DFT results

Au5Ni4 [C2/m]; PET-OMat-S (machine-learned potential) (remark: without LO-TO splitting); ω_max(Γ): 193 cm-1